Calculated properties

Q: What does DFT-HSE06 give for Mo4Cr (space group I4/m)?
A: The calculated band-gap energy is 0.00 eV.

Q: What does DFT-PBEsol give for substitutional Sb on the S site (site 1 of 2) in IrKS<sub>2</sub> (space group R3m) (1/14 substitution)?
A: The substitutional energy is 2.28 eV.

Q: What does DFT-PBEsol give for Sn<sub>6</sub>SiGe<sub>3</sub> (space group Imm2)?
A: The formation enthalpy is 0.08 eV/atom.

Q: What does SOGGA give for the (110) SnZnRhRu surface (space group F-43m) (4.4 Å thick)?
A: The WF is 4.70 eV.

Task: estimate the DFT-r2SCAN result for the (010) LiPoO<sub>2</sub>Br surface (space group P2<sub>1</sub>/m) (8.2 Å thick).
Answer: surface energy 0.41 J/m^2

Task: estimate the DFT-PBEsol result for the (10-10) surface of YZr3 (space group P63/mmc) (11.4 Å film).
Answer: surface energy 1.41 J/m^2

Task: estimate the DFT-r2SCAN result for the (100) CoGe surface (space group Pnma) (10.7 Å thick) (remark: doubtful: the cells may be in different spin or electronic states, so their differences needn't come from the stated change).
Answer: density of states within about 0.2 eV of the Fermi energy 0.532 states/eV per atom

Q: What does DFT (LDA) give for C substituting for B (5-fold site) in CsB3H8 (space group Cmcm) (1 in 18)?
A: The M<sub>tot</sub> per cell is 1 Bohr magnetons and the highest spin magnetic moment among all atomic sites is 0.490 Bohr magnetons.